Calculated properties

According to harmonic transition-state theory on r2SCAN+rVV10//rev-vdW-DF2, the reaction MoF5* → MoF4* + F* on Si-terminated Mo3Si(110) precovered with 5.9 CH3 per nm² (1.35 nm² cell) (remark: the same calculation in rev-vdW-DF2 missed its lab check on clean surfaces' barriers; the layer rearranges into a higher form than its reference, and a lower one may exist; the surface itself rearranges; may be too fast, as any rise to the separated fragments isn't counted; further bonds break past the saddle) has a log₁₀ of the forward rate constant k_f (s⁻¹) at 200 °C of 7.3, a log₁₀ of the forward rate constant k_f (s⁻¹) at 300 °C of 8.3 and a log₁₀ of the forward rate constant k_f (s⁻¹) at 400 °C of 9.0.
According to harmonic transition-state theory on optB88-vdW//rev-vdW-DF2, the reaction (CH3)3CNH2* → CH3C(CH2)(CH3)NH2* + H* on Ir(111) precovered with 2.9 CH2CHCH2 per nm² (1.03 nm² cell) (remark: the same calculation in rev-vdW-DF2 missed its lab check on clean surfaces' barriers; may be too fast, as any rise to the separated fragments isn't counted) has a log₁₀ of the forward rate constant k_f (s⁻¹) at 200 °C of 4.5, a log₁₀ of the forward rate constant k_f (s⁻¹) at 300 °C of 5.9 and a log₁₀ of the forward rate constant k_f (s⁻¹) at 400 °C of 6.9.
At the harmonic transition-state theory on optB88-vdW//rev-vdW-DF2 level, BH3(ads) → BH2(ads) + H(ads) on Ru(0001) with 1.3 nm⁻² of preadsorbed hexafluoroacetylacetonate (1.59 nm² cell, hfac: hexafluoroacetylacetonate) (remark: the same calculation in rev-vdW-DF2 missed its lab check on clean surfaces' barriers) shows a log₁₀ of the forward rate constant k_f (s⁻¹) at 200 °C of 10.7, a log₁₀ of the forward rate constant k_f (s⁻¹) at 300 °C of 11.2, a log₁₀ of the forward rate constant k_f (s⁻¹) at 400 °C of 11.6 and a log10 of the reverse rate constant in s⁻¹ at 300 °C, per site at unit coverages of 11.7.
At the harmonic transition-state theory on r2SCAN+rVV10//rev-vdW-DF2 level, the reaction CH3N(CH2)CH3* → CH3N(CH2)CH2* + H* on Al/Cu-terminated θ-CuAl2(101) (remark: the same calculation in rev-vdW-DF2 missed its lab check on barriers) shows a log₁₀ of the forward rate constant k_f (s⁻¹) at 200 °C of 3.6, a log₁₀ of the forward rate constant k_f (s⁻¹) at 300 °C of 5.4, a log₁₀ of the forward rate constant k_f (s⁻¹) at 400 °C of 6.7 and a log10 of the reverse rate constant in s⁻¹ at 300 °C, per site at unit coverages of 8.9.
According to harmonic transition-state theory on RPBE//rev-vdW-DF2, the reaction CH3I* → CH3* + I* on Si-terminated ZrSi2(021) (axes c < a < b) has a log₁₀ of the forward rate constant k_f (s⁻¹) at 200 °C of 3.7, a log₁₀ of the forward rate constant k_f (s⁻¹) at 300 °C of 5.3, a log₁₀ of the forward rate constant k_f (s⁻¹) at 400 °C of 6.4, a log10 of the reverse rate constant in s⁻¹ at 300 °C, per site at unit coverages of -11.0 and a log10 of the reactive sticking coefficient at 300 °C of -9.4.
According to harmonic transition-state theory on optB88-vdW//rev-vdW-DF2, hydrogen loss from adsorbed H2O2 (H2O2* → OOH* + H*) on the Rh(111) slab carrying 1.9 preadsorbed C5H4Me groups per nm² (cell cross-section 1.57 nm^2) (remark: the same calculation in rev-vdW-DF2 missed its lab check on clean surfaces' barriers) has a log₁₀ of the forward rate constant k_f (s⁻¹) at 200 °C of 9.1, a log₁₀ of the forward rate constant k_f (s⁻¹) at 300 °C of 9.8 and a log₁₀ of the forward rate constant k_f (s⁻¹) at 400 °C of 10.2.
At the harmonic transition-state theory on r2SCAN+rVV10//rev-vdW-DF2 level, the transfer of one chlorine atom from Si2Cl6* to the surface, leaving SiCl2SiCl3*, on Co/Si-terminated CoSi(100) with Si preadsorbed at an areal density of 13.7 nm⁻² (cell cross-section 1.17 nm^2) (remark: the same calculation in rev-vdW-DF2 missed its lab check on clean surfaces' barriers; the slab's lower magnetic state isn't used; may be too fast, as any rise to the separated fragments isn't counted) shows a log₁₀ of the forward rate constant k_f (s⁻¹) at 200 °C of 7.2, a log₁₀ of the forward rate constant k_f (s⁻¹) at 300 °C of 8.1, a log₁₀ of the forward rate constant k_f (s⁻¹) at 400 °C of 8.7 and a log10 of the reactive sticking coefficient at 300 °C of -3.9.
According to harmonic transition-state theory on rev-vdW-DF2, the surface reaction CH3C(CH2)N_ads → CH2C(CH2)N_ads + H_ads on NiSi(010) terminated by both Ni and Si atoms (axis convention b < a < c) (remark: this method missed its lab check on barriers) has a log₁₀ of the forward rate constant k_f (s⁻¹) at 200 °C of 6.5, a log₁₀ of the forward rate constant k_f (s⁻¹) at 300 °C of 7.5, a log₁₀ of the forward rate constant k_f (s⁻¹) at 400 °C of 8.2 and a log10 of the reverse rate constant in s⁻¹ at 300 °C, per site at unit coverages of 6.2.
According to harmonic transition-state theory on RPBE//rev-vdW-DF2, the reaction AlH2(N(CH3)2)* → AlH(N(CH3)2)* + H* on Al-terminated NiAl(100) has a log₁₀ of the forward rate constant k_f (s⁻¹) at 200 °C of 9.9, a log₁₀ of the forward rate constant k_f (s⁻¹) at 300 °C of 10.5, a log₁₀ of the forward rate constant k_f (s⁻¹) at 400 °C of 11.0, a log10 of the reverse rate constant in s⁻¹ at 300 °C, per site at unit coverages of 10.1 and a log10 of the reactive sticking coefficient at 300 °C of 0.0.
According to harmonic transition-state theory on optB88-vdW//rev-vdW-DF2, Al–CH3CH(CH2)CH3 bond cleavage in Al(CH3CH(CH2)CH3)Cl* to AlCl* + CH3CH(CH2)CH3* on the Al-terminated (110) surface of D023-ZrAl3 (remark: the same calculation in rev-vdW-DF2 missed its lab check on barriers) has a log₁₀ of the forward rate constant k_f (s⁻¹) at 200 °C of 6.1, a log₁₀ of the forward rate constant k_f (s⁻¹) at 300 °C of 7.2, a log₁₀ of the forward rate constant k_f (s⁻¹) at 400 °C of 7.9 and a log10 of the reverse rate constant in s⁻¹ at 300 °C, per site at unit coverages of 10.4.
According to harmonic transition-state theory on RPBE//rev-vdW-DF2, the reaction Al(C2H5)3Cl* + NiCl* → Al(C2H5)2Cl* + Ni(C2H5)Cl* on Al-terminated Ni2Al3(10-11) has a 200 °C forward rate constant per site at unit coverages, log10(k/s⁻¹) of -2.5, a 300 °C forward rate constant per site at unit coverages, log10(k/s⁻¹) of 0.1, a 400 °C forward rate constant per site at unit coverages, log10(k/s⁻¹) of 1.8 and a log10 of the reverse rate constant in s⁻¹ at 300 °C, per site at unit coverages of -3.5.
According to harmonic transition-state theory on RPBE//rev-vdW-DF2, the Si2Cl6* → SiCl2SiCl3* + Cl* step on Si-terminated TaSi2(10-12) at a CH3 precoverage of 6.5 nm⁻² (cell cross-section 1.53 nm^2) (remark: the surface itself rearranges; the barrier may be too low, as DFT didn't follow the whole path; may be too fast, as any rise to the separated fragments isn't counted; the reactant is unbound in this method, so this means little) has a log₁₀ of the forward rate constant k_f (s⁻¹) at 200 °C of 2.3, a log₁₀ of the forward rate constant k_f (s⁻¹) at 300 °C of 4.2 and a log₁₀ of the forward rate constant k_f (s⁻¹) at 400 °C of 5.6.
According to harmonic transition-state theory on r2SCAN+rVV10//rev-vdW-DF2, the reaction Al(CH3CH(CH2)CH3)(Cp)* → Al(Cp)* + CH3CH(CH2)CH3* on Al-terminated γ-TiAl(110) (remark: the same calculation in rev-vdW-DF2 missed its lab check on barriers; no saddle, as the path falls straight to the products; the slab's lower magnetic state isn't used) has a log₁₀ of the forward rate constant k_f (s⁻¹) at 200 °C of 10.8, a log₁₀ of the forward rate constant k_f (s⁻¹) at 300 °C of 11.1, a log₁₀ of the forward rate constant k_f (s⁻¹) at 400 °C of 11.2 and a log10 of the reverse rate constant in s⁻¹ at 300 °C, per site at unit coverages of 9.8.
According to harmonic transition-state theory on rev-vdW-DF2, the surface reaction CH3N(CH)CHCH_ads → CH3NCH_ads + C2H2_ads at the Co/Si-terminated (110) surface of CoSi2 (remark: this method missed its lab check on barriers) has a log₁₀ of the forward rate constant k_f (s⁻¹) at 200 °C of 3.7, a log₁₀ of the forward rate constant k_f (s⁻¹) at 300 °C of 5.2, a log₁₀ of the forward rate constant k_f (s⁻¹) at 400 °C of 6.3 and a log10 of the reverse rate constant in s⁻¹ at 300 °C, per site at unit coverages of 1.1.
According to harmonic transition-state theory on RPBE//rev-vdW-DF2, CH3CH2I* dissociation into CH3CHI* + H* on the Mo(110) surface at an acac coverage of 2.3 nm⁻² (1.75 nm² cell, acac: acetylacetonate) (remark: the layer has a lower arrangement that the search missed; the reactant is unbound in this method, so this means little) has a log₁₀ of the forward rate constant k_f (s⁻¹) at 200 °C of -1.3, a log₁₀ of the forward rate constant k_f (s⁻¹) at 300 °C of 1.1 and a log₁₀ of the forward rate constant k_f (s⁻¹) at 400 °C of 2.7.
At the harmonic transition-state theory on RPBE//rev-vdW-DF2 level, the reaction SiHCl3* → SiCl3* + H* on Si-terminated PtSi(011) (axes b < a < c) precovered with 3.8 PF3 per nm² (1.58 nm² cell) (remark: the layer has a lower arrangement that the search missed; may be too fast, as any rise to the separated fragments isn't counted; the reactant is unbound in this method, so this means little) shows a log₁₀ of the forward rate constant k_f (s⁻¹) at 200 °C of 6.2, a log₁₀ of the forward rate constant k_f (s⁻¹) at 300 °C of 7.2 and a log₁₀ of the forward rate constant k_f (s⁻¹) at 400 °C of 7.9.
At the harmonic transition-state theory on r2SCAN+rVV10//rev-vdW-DF2 level, the reaction NbBr5* → NbBr4* + Br* on Si-terminated NbSi2(10-12) precovered with 6.5 CH3 per nm² (1.53 nm² cell) (remark: the same calculation in rev-vdW-DF2 missed its lab check on clean surfaces' barriers; the surface itself rearranges; includes a transfer of charge that depends on the cell, and is probably overstated; it may split as it lands; the barrier may be far too high, as the path may not begin at the reactant's lowest pose; the layer rearranges into a higher form than its reference, and a lower one may exist; may include a further rebuilding of the surface; only an estimate, as no saddle converged; may be too fast, as any rise to the separated fragments isn't counted) shows a log₁₀ of the forward rate constant k_f (s⁻¹) at 200 °C of 0.2, a log₁₀ of the forward rate constant k_f (s⁻¹) at 300 °C of 1.9 and a log₁₀ of the forward rate constant k_f (s⁻¹) at 400 °C of 3.1.
At the harmonic transition-state theory on RPBE//rev-vdW-DF2 level, the surface step Al(CH3)2Cl(ads) → Al(CH3)Cl(ads) + CH3(ads) on Al/Sc-terminated Al3Sc(111) with a preadsorbed Br coverage of 7.7 nm⁻² (cell cross-section 1.16 nm^2) (remark: may be too fast, as any rise to the separated fragments isn't counted; the reactant is unbound in this method, so this means little) shows a log₁₀ of the forward rate constant k_f (s⁻¹) at 200 °C of -21.3, a log₁₀ of the forward rate constant k_f (s⁻¹) at 300 °C of -15.8 and a log₁₀ of the forward rate constant k_f (s⁻¹) at 400 °C of -11.9.
According to harmonic transition-state theory on r2SCAN+rVV10//rev-vdW-DF2, the reaction AlH(N(CH3)2)* → Al(N(CH3)2)* + H* on Al/Cu-terminated η2-CuAl(001) (axes b < c < a) (remark: the same calculation in rev-vdW-DF2 missed its lab check on barriers) has a log₁₀ of the forward rate constant k_f (s⁻¹) at 200 °C of 4.6, a log₁₀ of the forward rate constant k_f (s⁻¹) at 300 °C of 6.1, a log₁₀ of the forward rate constant k_f (s⁻¹) at 400 °C of 7.1 and a log10 of the reverse rate constant in s⁻¹ at 300 °C, per site at unit coverages of 8.6.
According to harmonic transition-state theory on rev-vdW-DF2, formation of cyclo[C(O)CCH2CH2CHCCH2CH2]* and H* from cyclo[C(O)CH2CH2CCHCH2CH2CH]* on the Pt(111) facet (remark: this method missed its lab check on barriers) has a log₁₀ of the forward rate constant k_f (s⁻¹) at 200 °C of 8.9, a log₁₀ of the forward rate constant k_f (s⁻¹) at 300 °C of 9.6, a log₁₀ of the forward rate constant k_f (s⁻¹) at 400 °C of 10.1 and a log10 of the reverse rate constant in s⁻¹ at 300 °C, per site at unit coverages of 7.4.
According to harmonic transition-state theory on rev-vdW-DF2, the reaction Ru(acac)2(CO)2* + H* → Ru(acac)(CO)2* + Hacac* on Al-terminated RuAl(100) precovered with 11.2 H per nm² (1.61 nm² cell, Hacac: acetylacetone (enol), acac: acetylacetonate) (remark: this method missed its lab check on clean surfaces' barriers; the barrier may be too low, as DFT didn't follow the whole path; DFT didn't follow the whole path; may be too fast, as any rise to the separated fragments isn't counted) has a 200 °C forward rate constant per site at unit coverages, log10(k/s⁻¹) of -9.8, a 300 °C forward rate constant per site at unit coverages, log10(k/s⁻¹) of -5.7 and a 400 °C forward rate constant per site at unit coverages, log10(k/s⁻¹) of -2.8.
According to harmonic transition-state theory on r2SCAN+rVV10//rev-vdW-DF2, the SiCl2SiCl3* fragmentation step giving SiCl3* + SiCl2* on a Ti5Si3(0001) slab with an Si/Ti mixed termination (remark: the same calculation in rev-vdW-DF2 missed its lab check on barriers; run without spin, with rev-vdW-DF2's change with spin added; the program warned about an electronic state) has a log₁₀ of the forward rate constant k_f (s⁻¹) at 200 °C of 8.1, a log₁₀ of the forward rate constant k_f (s⁻¹) at 300 °C of 8.8, a log₁₀ of the forward rate constant k_f (s⁻¹) at 400 °C of 9.3 and a log10 of the reverse rate constant in s⁻¹ at 300 °C, per site at unit coverages of -9.6.